Simulation summary

An O vacancy (charge +1; the missing O was bonded to 1 In, 1 Ga and 2 Zn; nearest metals Zn at 1.8 Å, In at 2.0 Å, Zn at 2.3 Å, Ga at 2.5 Å and Zn at 3.2 Å) in amorphous multicomponent oxide with In, Ga and Zn cations in a mole ratio of 1:1:2 was studied in HSE06 on r2SCAN geometries (remark: not checked against measurements; a learned potential made the glass; it may ionize in a larger cell; this form is never the stable one in HSE06), where its rms width of the whole ESR spectrum from In, Ga and H hyperfine coupling equals 270.4 mT, its second-moment width √M_2 of the full In, Ga and H ESR hyperfine envelope omitting the nucleus with the largest share of M_2 equals 17.6 mT and its spin participation number divided by the number of atoms in the cell (N ≈ 160) equals 0.057.
Within TASK on r2SCAN geometries, the antiphase boundary on (110) in GaP (F-43m) (after sliding sideways from the ideal structure, repeated every 29 Å) (remark: not checked against measurements) is found to have a computed E_g without the fault of 2.381 eV.
Within DFT (r2SCAN), hydrogen interstitial near the heterointerface of an amorphous HfO2 film on amorphous InGa3Zn2O8 (distance to interface 2 = 3.3 Å, in a-InGa3Zn2O8, CN(O) = 1 at q = +1, CN(O) = 1 at q = -1) (remark: one site in one model; shallow levels aren't counted; includes a wider rearrangement of the stack; its depth differs with its charge) is found to have a lowest-formation-energy charge state across the whole amorphous InGa3Zn2O8 band gap of 1 e.
Within LAK on r2SCAN geometries, an O atom (bonded to 2 In, 1 Ga and 1 Zn; 3.35 Å from the defect) at interstitial H (charge +1; as a hydroxyl; nearest metals In at 2.6 Å, In at 2.8 Å, Ga at 2.8 Å, In at 2.9 Å and Ga at 3.1 Å) in amorphous In-Ga-Zn oxide (In:Ga:Zn = 2:1:1) (remark: such values missed their lab check; a learned potential made the glass) is found to have a ¹⁷O quadrupole coupling constant (C_Q) of 3.70 MHz.